Simulation summary

[MACE-MPA-0 (machine-learned potential)] Cd4MgS3Te2 in #8: shear modulus (VRH average) = 14.42 GPa, E_VRH = 38.93 GPa, νH = 0.350, polycrystalline P-wave velocity = 3.673 km/s, transverse acoustic velocity vT in polycrystalline form = 1.764 km/s, ΘD (elastic) = 190.9 K
[PBEsol+DMFT] Rb2PdPtO4 in #5, Amm2 atomic arrangement: calculated electronic band gap = 0.00 eV
[MACE-MPA-0 (machine-learned potential)] NaAlAsH in #186: volume per atom = 18.9 Å^3/atom
[HSE06] Zn4NiMnGa2 in #123 (remark: not the ground state): calculated electronic band gap = 0.00 eV